First-principles data

amorphous InGaZnO4, In atom (neighbours O at 2.09, 2.14, 2.17, 2.32 and 2.41 Å; H at 1.90 Å; nearest metal Zn at 3.05 Å; 1.9 Å from the defect) at interstitial H (charge -1; as H on metal; nearest metals In at 1.9 Å, Zn at 2.1 Å, Ga at 2.1 Å, Zn at 2.3 Å and In at 3.1 Å)
functional: DFT-r2SCAN
remark: not checked against measurements; a learned potential made the glass; usually not the lowest form at this charge; without the cell's charged background, about 0.2 eV higher per unit of positive charge; with the core hole its sign may differ
initial-state contribution to the In 1s binding energy shift from the average over In atoms in the defect-free film: 0.11 eV
initial-state chemical shift of the In 1s XPS binding energy from the same atom's defect-free value: -0.18 eV